Calculated properties

With r2SCAN, we obtain for TiCuIn (P63/mmc) a D(EF) of 0.714 per eV per atom.